Simulation summary

At the TASK level, O interstitial near the interfaces of HfO$_2$ on SiO$_2$ on Si(110) (0.4 Å into the Si from interface 1, the upper (110) face of Si against SiO$_2$, bonded to 2 Si at charge 0, bonded to 2 Si at charge -2) (remark: one site in one model; shallow levels aren't counted) shows a most stable charge state over the full Si bandgap of 0.00 e.
According to r²SCAN, a Si dangling bond (backed by two O and one Si) with added CH3 near the interface of SiO2 on Si(001) (model 2) (0.9 Å into the amorphous SiO2 from interface 1) (remark: one site in one model; shallow levels aren't counted; a lower structure may be missing; its depth differs with its charge) has a most stable charge state over the full Si bandgap of 0.00 e.
At the HISS level, substitutional In on the Si site with added H near the Si$_3$N$_4$/Si(001) interface (at a depth of 3.9 Å in the Si from interface 1) (remark: one site in one model; shallow levels aren't counted) shows a most stable charge state over the full Si bandgap of 0.00 e.
At the TASK level, V_N near the Si$_2$N$_2$O/Si(001) interface (1.4 Å from interface 1 in a-Si$_2$N$_2$O, coordinated by 3 Si) (remark: one site in one model; shallow levels aren't counted) shows a most stable charge state over the full Si bandgap of 1 e.
At the HSE level, a vacant O site near the interface of the Hf$_{0.5}$Zr$_{0.5}$O$_2$/SiO$_2$ stack on the (001) face of Si (lower Si(001)/a-SiO$_2$ interface (interface 4), 2.2 Å into the a-SiO$_2$, site bonded to 2 Si) (remark: one site in one model; shallow levels aren't counted) shows a most stable charge state over the full Si bandgap of 0.00 e.